PBEsol gives Pt2Nb3Ta3 (No. 155) a single-crystal elastic constant C44 of 124.5 GPa, a ν_H of 0.317, a polycrystalline longitudinal elastic wave velocity v_l of 4.934 km s⁻¹, a transverse sound velocity v_t of the polycrystalline aggregate of 2.555 km s⁻¹ and a Debye temperature from elastic wave velocities of 331.7 K. PBEsol predicts that Ga4SrBaO8 (No. 162) has a single-crystal elastic constant C44 of 41.76 GPa, a highest Gamma-point phonon wavenumber of the calculated cell of 838.7 cm-1, a ν_H of 0.330, a polycrystalline longitudinal elastic wave velocity v_l of 5.363 km s⁻¹, a transverse sound velocity v_t of the polycrystalline aggregate of 2.700 km s⁻¹ and a Debye temperature from elastic wave velocities of 370.0 K. PET-MAD-S 1.6+D3(BJ) (machine-learned potential) gives CaCs2H2F2 (No. 139) a single-crystal elastic constant C44 of 8.67 GPa, a ν_H of 0.246, a polycrystalline longitudinal elastic wave velocity v_l of 3.529 km s⁻¹, a transverse sound velocity v_t of the polycrystalline aggregate of 2.049 km s⁻¹ and a Debye temperature from elastic wave velocities of 240.9 K. PET-OMat-S (machine-learned potential) predicts that La2CuSiAl6 (No. 99) has a single-crystal elastic constant C44 of 42.14 GPa, a ν_H of 0.288, a polycrystalline longitudinal elastic wave velocity v_l of 5.384 km s⁻¹, a transverse sound velocity v_t of the polycrystalline aggregate of 2.939 km s⁻¹ and a Debye temperature from elastic wave velocities of 359.6 K. PET-MAD-S 1.6 (machine-learned potential) gives IrKRb2Cl6 (No. 87) (remark: doubtful: the cell is unstable against strain in DFT) a single-crystal elastic constant C44 of 0.63 GPa and a ν_H of 0.393. MACE-MPA-0 (machine-learned potential) gives FeRh2Hf (No. 123) (remark: not the ground state) a single-crystal elastic constant C44 of 106.3 GPa, a ν_H of 0.334, a polycrystalline longitudinal elastic wave velocity v_l of 5.024 km s⁻¹, a transverse sound velocity v_t of the polycrystalline aggregate of 2.507 km s⁻¹ and a Debye temperature from elastic wave velocities of 338.7 K. r2SCAN predicts that GaAlPBi (No. 115) has a single-crystal elastic constant C44 of 43.84 GPa, a ν_H of 0.254, a polycrystalline longitudinal elastic wave velocity v_l of 4.462 km s⁻¹, a transverse sound velocity v_t of the polycrystalline aggregate of 2.562 km s⁻¹ and a Debye temperature from elastic wave velocities of 287.4 K. PBEsol gives B4P2BiSb (No. 115) a single-crystal elastic constant C44 of 112.7 GPa, a ν_H of 0.186, a polycrystalline longitudinal elastic wave velocity v_l of 6.516 km s⁻¹, a transverse sound velocity v_t of the polycrystalline aggregate of 4.047 km s⁻¹ and a Debye temperature from elastic wave velocities of 540.0 K. PET-OMAD-S (machine-learned potential) gives TiCu3 (P4/mmm) a single-crystal elastic constant C44 of 93.64 GPa, a ν_H of 0.347, a polycrystalline longitudinal elastic wave velocity v_l of 5.030 km s⁻¹, a transverse sound velocity v_t of the polycrystalline aggregate of 2.437 km s⁻¹ and a Debye temperature from elastic wave velocities of 351.8 K. PET-OMat-S (machine-learned potential) predicts that MgBeHg2Te4 (I-42m) has a single-crystal elastic constant C44 of 24.09 GPa, a ν_H of 0.308, a polycrystalline longitudinal elastic wave velocity v_l of 3.174 km s⁻¹, a transverse sound velocity v_t of the polycrystalline aggregate of 1.670 km s⁻¹ and a Debye temperature from elastic wave velocities of 174.9 K. PET-MAD-S 1.6 (machine-learned potential) gives Mo3W5 (No. 115) a single-crystal elastic constant C44 of 68.76 GPa, a ν_H of 0.323, a polycrystalline longitudinal elastic wave velocity v_l of 4.731 km s⁻¹, a transverse sound velocity v_t of the polycrystalline aggregate of 2.417 km s⁻¹ and a Debye temperature from elastic wave velocities of 319.6 K. PBEsol predicts that Sn5S4Se (No. 139) has a single-crystal elastic constant C44 of 16.62 GPa, a ν_H of 0.283, a polycrystalline longitudinal elastic wave velocity v_l of 4.287 km s⁻¹, a transverse sound velocity v_t of the polycrystalline aggregate of 2.360 km s⁻¹ and a Debye temperature from elastic wave velocities of 270.9 K.